Calculated properties

## monoclinic HfCs2S3 (P21/m, No. 11), -1.5% uniaxial strain parallel to [001]
SevenNet-l3i5 (machine-learned potential) results
energy difference ΔE with respect to the unstrained lattice: 0.737 meV atom⁻¹
axial stress under uniaxial loading (tensile positive): -0.509 GPa

## tetragonal hafnia, [100] axis strained by +1.6%, remaining dimensions unchanged
vdW-DF2 results
energy difference ΔE with respect to the unstrained lattice: 2.882 meV atom⁻¹
axial stress under uniaxial loading (tensile positive): 4.954 GPa

## bayerite H3AlO3 (P21/c, No. 14), -1% isotropic strain within the (100) plane
MACE-MPA-0+D3(BJ) (machine-learned potential) results
energy difference ΔE with respect to the unstrained lattice: 1.128 meV atom⁻¹
average in-plane stress (σxx + σyy)/2 (tensile > 0): -2.527 GPa

## cubic VGe3 (Pm-3n, No. 223), +0.8% uniaxial strain parallel to [111]
MACE-MPA-0 (machine-learned potential) results
energy difference ΔE with respect to the unstrained lattice: 0.258 meV atom⁻¹
axial stress under uniaxial loading (tensile positive): 0.708 GPa

## tetragonal BTO, +0.75% isotropic strain within the (001) plane
rigid-ion Morse (force field) results
remark: doubtful
energy difference ΔE with respect to the unstrained lattice: 0.909 meV atom⁻¹
average in-plane stress (σxx + σyy)/2 (tensile > 0): 1.503 GPa

## HfZr2TiO8 (C222), -1% uniaxial strain along [100]
MACE-MPA-0 (machine-learned potential) results
energy difference ΔE with respect to the unstrained lattice: 0.553 meV atom⁻¹
axial stress under uniaxial loading (tensile positive): -1.266 GPa

## tetragonal Cu2CN2 (I4/mmm, No. 139), -1.5% isotropic strain within the (100) plane
WC results
energy difference ΔE with respect to the unstrained lattice: 3.229 meV atom⁻¹
average in-plane stress (σxx + σyy)/2 (tensile > 0): -2.647 GPa

## hexagonal ReTiGe (P-62m, No. 189), +2% uniaxial strain parallel to [11-20]
r2SCAN results
energy difference ΔE with respect to the unstrained lattice: 4.914 meV atom⁻¹
axial stress under uniaxial loading (tensile positive): 5.254 GPa